DFT results

According to DFT-PBE, rock-salt magnesium selenide (110) (3.9 Å thick) has an ionization potential of 5.3 eV.